Computed values

formula	space group	case	functional	remark	result
alpha-quartz SiO2	P3_221, #154	nitrogen–gallium defect pair (N_O–Ga_Si), charge state +1, total spin 1/2, approximate point group C1	DFT-HSE06	-	integrated spin density summed over all Ga sites -0.01 electrons; integrated spin density summed over all N sites 0.67 electrons; integrated spin density summed over all O sites 0.32 electrons; integrated spin density summed over all Si sites 0.01 electrons
amorphous InGaZnO_x (In/Ga/Zn molar ratio 1/2/1)	-	In atom (neighbours O at 2.06, 2.09, 2.12, 2.17 and 2.37 Å; nearest metal Zn at 2.86 Å; 3.92 Å from the defect) at an O vacancy (charge +2; the missing O was bonded to 1 In and 2 Ga; nearest metals In at 1.8 Å, Ga at 1.9 Å, Ga at 2.2 Å, Ga at 3.5 Å and Zn at 3.7 Å)	HSE06 on r2SCAN geometries	such values missed their lab check, which had only other elements; a learned potential made the glass; includes a lasting rearrangement of the glass	¹¹⁵In quadrupolar coupling constant C_Q 247 MHz; EFG asymmetry parameter η 0.37
the reaction TiBr3* → TiBr2* + Br* on Al-terminated γ-TiAl(110)	-	-	r2SCAN+rVV10//rev-vdW-DF2	the same calculation in rev-vdW-DF2 missed its lab check; the energy of spin polarization is rev-vdW-DF2's; the slab's lower magnetic state isn't used	activation energy (Ea) relative to the adsorbed reactant state 0.40 eV
Rh(CH3)(PF3)2* → Rh(PF3)2* + CH3* on Rh(111)	-	-	RPBE//rev-vdW-DF2	this method puts whole depositions too far uphill	ΔE of reaction with adsorbates at infinite separation -0.09 eV